r²SCAN+rVV10 run on Ba1 Ce2 Se3 in #164 finished: barium 5d density of states at the Fermi energy per eV per barium atom = 0.56, cerium 5d density of states at the Fermi energy per eV per cerium atom = 0.73, cerium 4f density of states at the Fermi energy per eV per cerium atom = 0.78, selenium 4p density of states at the Fermi energy per eV per selenium atom = 0.035
r2SCAN run on Hf3Pd12Zn in P4/mmm finished: hafnium 5d density of states at the Fermi energy per eV per hafnium atom = 0.27, palladium 4d density of states at the Fermi energy per eV per palladium atom = 0.29, zinc 3d density of states at the Fermi energy per eV per zinc atom = 0.017
r2SCAN run on La3IrGa3Sn2 in P-62m finished: lanthanum 5d density of states at the Fermi energy per eV per lanthanum atom = 0.46, lanthanum 4f density of states at the Fermi energy per eV per lanthanum atom = 0.060, iridium 5d density of states at the Fermi energy per eV per iridium atom = 0.52, gallium 4s density of states at the Fermi energy per eV per gallium atom = 0.090, gallium 4p density of states at the Fermi energy per eV per gallium atom = 0.19, tin 5s density of states at the Fermi energy per eV per tin atom = 0.045
r2SCAN run on Fe1 Nb1 in #221 finished: niobium 4d density of states at the Fermi energy per eV per niobium atom = 0.83, iron 3d density of states at the Fermi energy per eV per iron atom = 0.64
r2SCAN run on CuAgIn in Ima2 finished: copper 3d density of states at the Fermi energy per eV per copper atom = 0.049, silver 4d density of states at the Fermi energy per eV per silver atom = 0.031, indium 5s density of states at the Fermi energy per eV per indium atom = 0.061, indium 5p density of states at the Fermi energy per eV per indium atom = 0.26
r2SCAN run on C1 Co2 La8 in #12 finished: lanthanum 5d density of states at the Fermi energy per eV per lanthanum atom = 0.77, lanthanum 4f density of states at the Fermi energy per eV per lanthanum atom = 0.077, cobalt 3d density of states at the Fermi energy per eV per cobalt atom = 0.47, carbon 2p density of states at the Fermi energy per eV per carbon atom = 0.17
r2SCAN run on Ni3 Si1 Zr2 in #194 finished: zirconium 4d density of states at the Fermi energy per eV per zirconium atom = 1.03, nickel 3d density of states at the Fermi energy per eV per nickel atom = 0.58, silicon 3p density of states at the Fermi energy per eV per silicon atom = 0.16
r2SCAN run on Mn3 Rh1 Se6 in #146 finished: manganese 3d density of states at the Fermi energy per eV per manganese atom = 0.17, rhodium 4d density of states at the Fermi energy per eV per rhodium atom = 0.22, selenium 4p density of states at the Fermi energy per eV per selenium atom = 0.30
r2SCAN run on WPt2Au in P4/mmm finished: tungsten 5d density of states at the Fermi energy per eV per tungsten atom = 0.75, platinum 5d density of states at the Fermi energy per eV per platinum atom = 0.37, gold 5d density of states at the Fermi energy per eV per gold atom = 0.15
r2SCAN run on Sc2IrPd3Sn4 in P-4m2 finished: scandium 3d density of states at the Fermi energy per eV per scandium atom = 1.29, palladium 4d density of states at the Fermi energy per eV per palladium atom = 0.23, iridium 5d density of states at the Fermi energy per eV per iridium atom = 0.73, tin 5s density of states at the Fermi energy per eV per tin atom = 0.048, tin 5p density of states at the Fermi energy per eV per tin atom = 0.40
r2SCAN run on La2PdSn in Amm2 finished: lanthanum 5d density of states at the Fermi energy per eV per lanthanum atom = 0.34, lanthanum 4f density of states at the Fermi energy per eV per lanthanum atom = 0.059, palladium 4d density of states at the Fermi energy per eV per palladium atom = 0.087, tin 5s density of states at the Fermi energy per eV per tin atom = 0.016, tin 5p density of states at the Fermi energy per eV per tin atom = 0.39
r2SCAN run on Co1 Si1 Ti1 in #189 finished: titanium 3d density of states at the Fermi energy per eV per titanium atom = 0.52, cobalt 3d density of states at the Fermi energy per eV per cobalt atom = 0.48, silicon 3p density of states at the Fermi energy per eV per silicon atom = 0.11